Computed values

Task: estimate the transition-state theory on rev-vdW-DF2//r2SCAN+rVV10 result for the reaction MoCl5 → MoCl5* (between the inhibitors) at a full inhibitor layer of 1,2-ethanedithiol (bound by ethanedithiol → C2H5S2* + ½ H2; 3.4 per nm²) on bare (100) face of TiN (in-plane cell area 1.78 nm², pressure of the gas 10 Pa) (remark: not checked against measurements; from a constrained structure, not a true saddle; its electronic state is in doubt; the adsorbed precursor is ionized, so this holds only at about one per cell; the inhibitors move aside, over an unknown barrier; the reference layer relaxed to a lower form; the top may be a constrained point on the way into the layer; with estimated vibrations).
Answer: log10 of the forward rate constant from the adsorbed state (s⁻¹) at 400 °C 8.2

Task: estimate the transition-state theory on ωB97M-V//r2SCAN+rVV10 result for the reaction [C6H6N]* + InMe3 → Me* + [C6H6N]InMe2 (InMe3 = trimethylindium) at a full inhibitor layer of aniline (bound by aniline + OH* → C6H6N* + H2O; 4.2 per nm²), less one molecule per cell, on a-HfO$_{2}$ (6.7 OH/nm²) (in-plane cell area 1.19 nm², pressure of the gas 10 Pa) (remark: not checked against measurements; from a constrained structure, not a true saddle; one patch of a glass that a learned potential made; the products lie above the transition state; with estimated vibrations).
Answer: log10 of the forward rate constant from the adsorbed state (s⁻¹) at 250 °C 1.2

Task: estimate the transition-state theory on optB88-vdW//r2SCAN+rVV10 result for the reaction HfCp2Me2 → Hf(C5H5)Me2* + C5H5* (HfCp2Me2 = bis(cyclopentadienyl)dimethylhafnium) at a full inhibitor layer of 3-hexyne (bound by hexyne → C6H9* + ½ H2; 3.2 per nm²) on pristine Ru(0001) (in-plane cell area 1.57 nm², pressure of the gas 10 Pa) (remark: not checked against measurements; from a constrained structure, not a true saddle; with estimated vibrations).
Answer: log10 of the forward rate constant from the adsorbed state (s⁻¹) at 250 °C -27.2

Q: What does transition-state theory on optB88-vdW//r2SCAN+rVV10 give for the reaction [C4H9S]* + Ru(EtCp)(dmpd) → dmpd* + [C4H9S]Ru(EtCp) (Ru(EtCp)(dmpd) = (2,4-dimethylpentadienyl)(ethylcyclopentadienyl)ruthenium) at a full inhibitor layer of butanethiol (bound by BuSH → C4H9S* + ½ H2; 6.1 per nm²) on bare Cu(111) (1.48 nm² cell, gas at 10 Pa) (remark: not checked against measurements; a surface atom is drawn up, over an unknown barrier; an inhibitor lifts off the surface, over an unknown barrier; from a constrained structure, not a true saddle; its electronic state is in doubt; with estimated vibrations)?
A: The log10 of the forward rate constant from the adsorbed state (s⁻¹) at 250 °C is -25.4.